MACE-MPA-0 (machine-learned potential) predicts that CuSc2InN (P4/mmm) has an incompressibility of 84 GPa.
PBEsol gives Cs2I2S5O (Cm) a heat of formation of -0.25 eV atom⁻¹.
RS-DDH gives ordered Ge0.5Si2.5N4 (F-43m) (uniaxially strained by +0.8% along [111]) a calculated band gap of 5.09 eV.
r2SCAN gives HfNb5Pd2 (Immm) a heat of formation of -0.12 eV atom⁻¹.
HSE06 predicts that Ir6Zn3ZrAl2 (Immm) (+1.5% (100) biaxial strain) has a mean density of states in a window of roughly ±0.4 eV centred on EF of 0.179 states/eV per atom, a strain energy of 8.189 meV/atom and a mean in-plane stress σ∥ (positive = tensile) of 5.984 GPa.
LDA+SOC gives MnIrTe (F-43m) a calculated band gap of 0.00 eV.
rev-vdW-DF2 predicts that AgGaZn5 (P4/mmm) (remark: doubtful: it includes the strain energy of another functional's geometry) has a heat of formation of 0.08 eV atom⁻¹.
PBEsol gives BaPbSn2F8 (Imm2) a mh* (harmonic average over directions) of 2.250 m0, an isotropic shear modulus μ (Hill approximation) of 17.25 GPa, a Hill-averaged Young's modulus of 45.63 GPa, an ω_max(Γ) of the simulation cell of 344.6 1/cm, a mixing enthalpy with respect to Amm2 BaSnF4 and Amm2 PbSnF4 of 1.556 meV/atom and a Hill-averaged Poisson ratio of 0.323.
PBEsol predicts that GaAl2P2Sb (I-4m2) (remark: without LO-TO splitting) has a top zone-centre optical mode of 413 1/cm.
HSE06 gives cubic distrontium silicide (Fm-3m) (+1.6% (001) biaxial strain) a calculated band gap of 0.76 eV.
LDA gives Cs2NaAsBr2Cl4 (I4/mmm) an average volume per atom of 28.2 Å3/atom.
HSE06 predicts that TiV2 (I4/mmm) has a heat of formation of 0.03 eV atom⁻¹.
HSE06 gives half-Heusler MgPtSb a heat of formation of -0.85 eV atom⁻¹.
PET-OMAD-S (machine-learned potential) gives Ta2MoSi6 (C222) (remark: without LO-TO splitting) a top zone-centre optical mode of 411 1/cm.
SevenNet-l3i5 (machine-learned potential) gives PtS (platinous sulfide) (P42/m) (+0.75% (001) biaxial strain) a frequency of the lowest Γ-point optical mode (negative values denote imaginary frequencies) of 71.58 1/cm.
r2SCAN predicts that SrLu2O4 (Fd-3m) has a frequency of the lowest Γ-point optical mode (negative values denote imaginary frequencies) of 80.76 1/cm, a mean electronic dielectric constant ε∞ of 3.603, a long-wavelength refractive index n∞ averaged over polarisation directions of 1.898 and a birefringence (ne − no) of 0.000.
HISS predicts that AlTaGe (P4/nmm) (on the lattice of MgTaGe) has a mean density of states in a window of roughly ±0.2 eV centred on EF of 0.378 states/eV per atom.
PET-OMat-S (machine-learned potential) predicts that TiIrRhPb (I-4m2) has a heat of formation of -0.31 eV atom⁻¹.
r²SCAN+D3(BJ) gives Ag6As2O6SeS (R3) a calculated lowest direct bandgap of 0.991 eV.
r2SCAN gives Sr2PtH4 (I4/mmm) (+1% (001) biaxial strain) a strain energy of 0.869 meV/atom and a mean in-plane stress σ∥ (positive = tensile) of 0.938 GPa.
HSE06 predicts that YNi4Ga (Cmmm) (in the YNi4Si lattice) has a mean density of states in a window of roughly ±0.2 eV centred on EF of 0.308 states/eV per atom.
optB88-vdW gives SnIn2S2Te2 (R3m) a heat of formation of -0.45 eV atom⁻¹.
PBEsol gives In2Al4Sb3As3 (P3m1) an average volume per atom of 27.6 Å3/atom.
optB86b-vdW predicts that ordered KGe0.5Sn0.5Bi (P3m1) has an average volume per atom of 36.2 Å3/atom.